First-principles data

With r2SCAN+rVV10 with HSE06 band edges, we obtain for molybdenum at the magnesium position in tetragonal MgSe2Zn (P-4m2, #115) (alloy with ordered site occupancies) (remark: a further charge may be stable) a most positive thermodynamically stable charge state of 2 e and a lowest stable defect charge state of -1 e.